Compound & System & Theory & Remark & Joint adsorption energy of both molecules prior to reaction, with negative values for bound states [eV] \\
\hline
amorphous SiO2 with 4.1 OH per nm² & etch step (*O)2Si(OH)2 + H2O(g) + H2O(g) → (*O)Si(OH)3 + *OH + H2O(g) (H2O breaking the Si-O back bond, with a second H2O as the proton's relay), at a site where one Si atom starts bonded to O at 1.60, O at 1.63, O at 1.64, O at 1.64 Å, 1.45 nm² cell & ωB97M-V//r2SCAN+rVV10 & not checked against measurements; one patch of a glass that a learned potential made; one site of one small amorphous model; the surface is metastable, as it has a lower form & -1.24 \\